DFT results

According to transition-state theory on optB88-vdW//r2SCAN+rVV10, H2 adsorbed on amorphous MoO3 with 4.1 OH per nm² (a model of molybdenum's native oxide), carrying the product of O-H* + Ru(EtCp)2 → O-Ru(EtCp)* + EtCpH (1.46 nm² periodic slab, gas held at 10 Pa) (remark: not checked against measurements; one patch of a glass that a learned potential made; the reference surface relaxed to a lower form) has a log10 θ_eq of the intact molecule at 250 °C, neglecting reactions of -6.9.

According to HSE06-D3(BJ)//r2SCAN+rVV10, Si3H8 adsorbed on Si0.5Ge0.5(100)-(2×1) with the dangling bond of each dimer atom saturated by one H (1.22 nm² supercell) (remark: not checked against measurements; one random arrangement of the alloy) has an adsorption energy of the intact molecule, negative when bound of -0.69 eV.

At the rev-vdW-DF2//r2SCAN+rVV10 level, the reaction O-[C3H9Si]* + Ni(dmap)2 → O-Ni(dmap)* + [C3H9Si]dmap (Ni(dmap)2 = bis(1-dimethylamino-2-propoxo)nickel) at a full inhibitor layer of (dimethylamino)trimethylsilane (bound by SiMe3(NMe2) + H* → SiC3H9* + C2H7N; 2.8 per nm²) on amorphous SiO2 with 4.1 OH/nm² (1.45 nm² supercell) (remark: not checked against measurements; a higher saddle may lie on the way; crowded by its periodic images; one patch of a glass that a learned potential made; the slab has a lower form) shows a barrier height measured from the adsorbed state of 2.94 eV.

According to rev-vdW-DF2//r2SCAN+rVV10, the reaction [C6H17N2Si]* + CoCp2 → C5H5* + [C6H17N2Si]Co(C5H5)* (CoCp2 = bis(cyclopentadienyl)cobalt) at a full inhibitor layer of bis(dimethylamino)dimethylsilane (bound by SiMe2(NMe2)2 → SiC6H17N2* + ½ H2; 1.9 per nm²) on clean (0001) surface of ruthenium (1.57 nm² supercell) (remark: not checked against measurements; from a constrained structure, not a true saddle) has a transition-state energy relative to the separated reactants of 2.13 eV and a barrier height measured from the adsorbed state of 2.78 eV.

According to transition-state theory on rev-vdW-DF2//r2SCAN+rVV10, the reaction N-H* + Ru(EtCp)2 → N-Ru(EtCp)* + EtCpH (Ru(EtCp)2 = bis(ethylcyclopentadienyl)ruthenium) at a full inhibitor layer of (3-aminopropyl)triethoxysilane (bound by APTES → SiC9H22NO3* + H*; 1.7 per nm²), less one molecule per cell, on amorphous Si3N4 with 4.3 NH2 and 4.3 NH per nm² (1.16 nm² cell, gas at 10 Pa) (remark: not checked against measurements; an unconfirmed saddle; its edge-sharing tetrahedra may be unusually reactive; one patch of a glass that a learned potential made; the separated products may be too high; the slab has a lower form; with estimated vibrations) has a log₁₀ of the net reaction rate per surface site (s⁻¹) at 150 °C, side reactions ignored of -19.7, a log₁₀ of the net reaction rate per surface site (s⁻¹) at 250 °C, side reactions ignored of -15.2 and a log₁₀ of the net reaction rate per surface site (s⁻¹) at 350 °C, side reactions ignored of -12.5.

According to rev-vdW-DF2//r2SCAN+rVV10, pentakis(dimethylamido)tantalum adsorbed on model ruthenium native oxide, disordered RuO2 on Ru(0001), OH density 3.8 per nm² (1.57 nm² supercell) (remark: not checked against measurements; its electronic state is in doubt; one patch of a glass that a learned potential made) has an adsorption energy of the intact molecule, negative when bound of -2.03 eV.

At the transition-state theory on rev-vdW-DF2//r2SCAN+rVV10 level, MoO2Cl2 adsorbed on a full inhibitor layer of (dimethylamino)trimethylsilane (bound by SiMe3(NMe2) → SiC3H9* + C2H6N*; 1.1 per nm²) on (110)-oriented Mo with a (2×1) superstructure of O in threefold hollows (one O per two surface Mo atoms) (1.82 nm² supercell) (remark: not checked against measurements; the inhibitors move aside, over an unknown barrier; with estimated vibrations) shows a k_B T² d ln k_des/dT for molecular desorption at 400 °C of 2.02 eV, a 250 °C rate constant for desorption as the intact molecule, as log10(k/s⁻¹) of -1.6, a 400 °C rate constant for desorption as the intact molecule, as log10(k/s⁻¹) of 2.7 and a 550 °C rate constant for desorption as the intact molecule, as log10(k/s⁻¹) of 5.5.

According to optB88-vdW//r2SCAN+rVV10, the reaction [C4H10O3P]* + HfI4 → I* + [C4H10O3P]HfI3* at a full inhibitor layer of butylphosphonic acid (bound by BuPO3H2 → PC4H10O3* + ½ H2; 5.4 per nm²), less one molecule per cell, on bare Cu(111) (1.48 nm² cell) (remark: not checked against measurements; the reference layer relaxed to a lower form) has a ΔE_r for forming the adsorbed products from the non-interacting reactants of -0.33 eV.

At the rev-vdW-DF2//r2SCAN+rVV10 level, the reaction Mo(CO)3(cht·H)* + H2 → MoH(CO)3* + cht·H2 on amorphous TiO2 with 4.1 OH per nm², carrying the product of O-H* + Mo(cht)(CO)3 → O-Mo(CO)3(cht·H)* (1.46 nm² cell) (remark: not checked against measurements; one patch of a glass that a learned potential made) shows a barrier height measured from the adsorbed state of 1.13 eV, a transition-state energy relative to the separated reactants of 1.04 eV, a ΔE_r for forming the adsorbed products from the non-interacting reactants of 0.15 eV, a ΔE_r for non-interacting reactants going to non-interacting products of 0.89 eV, an overall reaction energy, separated reactants to separated products (annealed surface) of 0.27 eV and an E_des of the gaseous product of 0.74 eV.

At the r2SCAN+rVV10 level, the reaction Si3H8 → Si2H5* + SiH3* on bare Ge(100), with buckled dimers (p(2×2)) (1.28 nm² cell) (remark: not checked against measurements) shows a ΔE_r for forming the adsorbed products from the non-interacting reactants of -2.18 eV.

At the r2SCAN+rVV10 level, bis(ethylcyclopentadienyl)ruthenium adsorbed on a full inhibitor layer of aniline (bound by aniline → aniline*; 3.3 per nm²), less one molecule per cell, on amorphous HfO2 with 6.7 F per nm² (1.19 nm² cell) (remark: one patch of a glass that a learned potential made; the slab has a lower form) shows a closest H···F contact, H of the molecule to F of the surface of 2.20 Å, a height of the precursor Ru atom above the topmost heavy atom of the undisturbed layer of 0.1 Å and a Bader net charge of the adsorbate of 0.03 e.

At the transition-state theory on HSE06-D3(BJ)//r2SCAN+rVV10 level, the reaction MoCl5 → MoCl4* + Cl* at a full inhibitor layer of benzoic acid (bound by PhCOOH + OH* → C7H5O2* + H2O; 4.5 per nm²) on amorphous Al2O3 with 7.2 OH per nm² (1.11 nm² cell, gas at 10 Pa) (remark: not checked against measurements; from a constrained structure, not a true saddle; its electronic state is in doubt; one patch of a glass that a learned potential made; the slab has a lower form; with estimated vibrations) shows a common logarithm of the forward reaction rate coefficient (per second, from the adsorbed state) at 400 °C of -24.5.

At the transition-state theory on r2SCAN+rVV10 (no better than guessing on published processes) level, the initial uptake of bis(cyclopentadienyl)ruthenium with no inhibitor on TiN(111), with a full layer of NH in the places of the next N versus amorphous SiO2 with 4.1 OH per nm² (under 10 Pa of precursor) (remark: this method missed its lab check on sticking probabilities; first steps on ideal surfaces, not a film's selectivity; one patch of a glass that a learned potential made; the slab has a lower form; this approach missed its lab check on selectivity) shows a log10 of the uptake rate on NH-covered TiN over that on SiO2 at 150 °C of -14.1, a log10 of the uptake rate on NH-covered TiN over that on SiO2 at 250 °C of -12.1 and a log10 of the uptake rate on NH-covered TiN over that on SiO2 at 350 °C of -10.7.

According to RPBE//r2SCAN+rVV10, the reaction MoOCl4 → MoCl4* + O* on clean (111) surface of rhodium (0.99 nm² supercell) (remark: r2SCAN+rVV10 missed its lab check on barriers; a lower path may exist; its electronic state is in doubt; r2SCAN+rVV10's magnetism here may be an artefact) has a transition-state energy relative to the separated reactants of -0.30 eV.

According to transition-state theory on r2SCAN+rVV10, tris(methylcyclopentadienyl)yttrium adsorbed on a full inhibitor layer of (dimethylamino)trimethylsilane (bound by SiMe3(NMe2) → SiC5H14N* + ½ H2; 2.0 per nm²) on clean (110) surface of tungsten (1.48 nm² supercell) (remark: not checked against measurements; with estimated vibrations) has a k_B T² d ln k_des/dT for molecular desorption at 250 °C of 0.95 eV, a lg(A/s⁻¹) for desorption of the undissociated molecule, T = 250 °C of 19.9, a 150 °C rate constant for desorption as the intact molecule, as log10(k/s⁻¹) of 8.5, a 250 °C rate constant for desorption as the intact molecule, as log10(k/s⁻¹) of 10.7 and a 350 °C rate constant for desorption as the intact molecule, as log10(k/s⁻¹) of 12.1.

According to HSE06-D3(BJ)//r2SCAN+rVV10, the reaction O-H* + MoCl5 → O-MoCl4* + HCl on OH- and H-passivated Si(100)-(2×1) with one of each on every dimer and the OH groups lined up on a single side of the row (1.18 nm² supercell) (remark: r2SCAN+rVV10 missed its lab check on barriers; a lower, reacted state exists; includes a surface proton's move; other bonds change too) has a barrier height measured from the adsorbed state of 0.76 eV.

According to transition-state theory on optB88-vdW//r2SCAN+rVV10, tricarbonyl(trimethylenemethane)ruthenium adsorbed on a full inhibitor layer of isopropanol (bound by iPrOH → C3H7O* + ½ H2; 5.0 per nm²) on clean TiN(100) (1.78 nm² supercell) (remark: not checked against measurements; with estimated vibrations) has a 150 °C rate constant for desorption as the intact molecule, as log10(k/s⁻¹) of 12.1.

According to transition-state theory on r2SCAN+rVV10, the reaction [C2H3O2]* + Hf(NMe2)4 → NMe2* + [C2H3O2]Hf(NMe2)3* (Hf(NMe2)4 = tetrakis(dimethylamido)hafnium) at a full inhibitor layer of acetic acid (bound by AcOH → C2H3O2* + ½ H2; 7.2 per nm²), less one molecule per cell, on clean (111) surface of platinum (1.67 nm² periodic slab, gas held at 10 Pa) (remark: not checked against measurements; from a constrained structure, not a true saddle; the final products' energy is unknown; with estimated vibrations) has a log₁₀ of the net reaction rate per surface site (s⁻¹) at 150 °C, side reactions ignored of -30.4, a log₁₀ of the net reaction rate per surface site (s⁻¹) at 250 °C, side reactions ignored of -25.8 and a log₁₀ of the net reaction rate per surface site (s⁻¹) at 350 °C, side reactions ignored of -22.6.

At the transition-state theory on optB88-vdW//r2SCAN+rVV10 level, the reaction Ru(chd)(cymene·H)* + H2 → RuH(chd)* + cymene·H2 (with further changes of bonds) on amorphous WO3 with 4.1 OH per nm² (a model of tungsten's native oxide), carrying the product of O-H* + Ru(cymene)(chd) → O-Ru(chd)(cymene·H)* (1.46 nm² periodic slab, gas held at 10 Pa) (remark: not checked against measurements; a lower path may exist; one patch of a glass that a learned potential made; other bonds change too) shows a log10 k_r (reverse reaction, k_r in s⁻¹) at 250 °C of 4.8.

At the transition-state theory on r2SCAN+rVV10 level, the reaction Ru(tmm)(CO)3 → Ru(tmm)(CO)2* + CO (Ru(tmm)(CO)3 = tricarbonyl(trimethylenemethane)ruthenium) at a full inhibitor layer of (dimethylamino)trimethylsilane (bound by SiMe3(NMe2) + H* → SiC3H9* + C2H7N; 2.8 per nm²) on hydroxylated wz-ZnO(0001) slab with a bridging OH surface density of 5.6 nm⁻² (1.44 nm² periodic slab, gas held at 10 Pa) (remark: not checked against measurements; a structure isn't fully relaxed; from a constrained structure, not a true saddle; the final products' energy is unknown; the polar slab has an unscreened field; with estimated vibrations) shows a log₁₀ of the net reaction rate per surface site (s⁻¹) at 150 °C, side reactions ignored of -36.3, a log₁₀ of the net reaction rate per surface site (s⁻¹) at 250 °C, side reactions ignored of -29.6 and a log₁₀ of the net reaction rate per surface site (s⁻¹) at 350 °C, side reactions ignored of -25.0.

According to rev-vdW-DF2//r2SCAN+rVV10, the reaction C4H9S* → C4H8 + SH* at a full inhibitor layer of butanethiol (bound by BuSH → C4H9S* + H*; 5.1 per nm²) on clean (001) surface of C54-TiSi2 (1.57 nm² supercell) (remark: r2SCAN+rVV10 missed its lab check on layers' densities and losses; the slab has a lower form) has an activation energy E_a of 1.62 eV, an energy change of reaction, with the products still adsorbed of 1.04 eV, a reaction energy with products at infinite separation of 1.48 eV and an E_des of the gaseous product of 0.44 eV.

At the optB88-vdW//r2SCAN+rVV10 level, the reaction Ru(EtCp)2 → Ru(EtCp)* + EtCp* (Ru(EtCp)2 = bis(ethylcyclopentadienyl)ruthenium) at a full inhibitor layer of aniline (bound by aniline → aniline*; 1.3 per nm²) on clean (111) surface of iridium (1.59 nm² supercell) (remark: not checked against measurements) shows a ΔE_r for forming the adsorbed products from the non-interacting reactants of -1.86 eV.

According to transition-state theory on r2SCAN+rVV10, the reaction O-H* + HfCl4 → O-HfCl3* + HCl at a full inhibitor layer of 3-hexyne (bound by hexyne + H* → C6H11*; 2.8 per nm²) on model native oxide of Cu: Cu2O(100), bridging OH coverage 5.6 per nm² (1.43 nm² periodic slab, gas held at 10 Pa) (remark: not checked against measurements; a higher saddle may lie on the way; an unconfirmed saddle; the rate leaves out the wait in a deeper state, so may be far too fast; with estimated vibrations) has a log₁₀ of the net reaction rate per surface site (s⁻¹) at 150 °C, side reactions ignored of 3.2 and a log₁₀ of the net reaction rate per surface site (s⁻¹) at 350 °C, side reactions ignored of 4.0.

At the r2SCAN+rVV10 level, an inhibitor layer of trimethoxy(propyl)silane (bound by Si(nPr)(OMe)3 → SiC6H15O3* + ½ H2) on bare c-TaN(100) (distorted) (0.6 molecules per nm² in a 1.54 nm² surface cell) (remark: its electronic state is in doubt) shows an electron work function of 2.75 eV.

At the optB88-vdW//r2SCAN+rVV10 level, H2 adsorbed on wurtzite CoO(0001) with 5.7 bridging OH per nm² (a model of cobalt's native oxide), carrying the product of Mo(CO)6 → Mo(CO)5* + CO (1.40 nm² supercell) (remark: not checked against measurements; this method nearly closes the oxide's gap) shows an adsorption energy of the intact molecule, negative when bound of -0.11 eV.

At the transition-state theory on rev-vdW-DF2//r2SCAN+rVV10 level, tris(acetylacetonato)ruthenium adsorbed on clean (0001) surface of cobalt (1.47 nm² periodic slab, gas held at 10 Pa) (remark: this method missed its lab check on desorption; crowded by its periodic images; the adsorbed molecule has a nearly broken bond) shows a log10 θ_eq of the intact molecule at 250 °C, neglecting reactions of 0.0.